## HfSn2GeN4 (space group Cm, #8), +0.75% strain applied along the [100] axis
PBE results
electron effective mass: 0.52 m_e

## Ni5Pd (space group R32, #155), magnetic ordering: ferromagnetic
PBEsol results
calculated Eg: 0.00 eV

## InGaP2 (space group P-4m2)
r2SCAN results
ΔHf: -0.42 eV per atom

## ordered Mg0.5Zn0.5Se (space group Cm, #8)
GLLB-SC results
harmonic mean of the directional hole effective masses: 0.465 m_e